Simulation summary

Compound & Space group & Case & Functional & Remark & Migration barrier for diffusion in three dimensions (without zero-point energy) [eV] & Migration barrier for diffusion in three dimensions (with zero-point energy from r2SCAN) [eV] \\
\hline
vanadium disilicide (VSi$_2$) & #180 & C$_\text{i}$ migration & PBEsol on rescaled r²SCAN geometries & not checked against measurements; reaching this path from the most stable site may cost more & 1.33 & 1.31 \\